DFT results

formula & symmetry & theory & ωp [eV] & root mean square (RMS) electron velocity on the Fermi surface [×10⁵ m/s] & product of electrical resistivity ρ and carrier mean free path λ [×10⁻¹⁶ Ω m²] & minimum unscreened plasma frequency [eV] & highest plasma frequency ωp in any direction [eV] & product of bulk resistivity and mean free path (ρ0λ) along the optimal axis [×10⁻¹⁶ Ω m²] \\
\hline
La2CoAgGa & P21/m & r²SCAN & 2.38 & 2.65 & 25.0 & 1.97 & 2.74 & 19.4 \\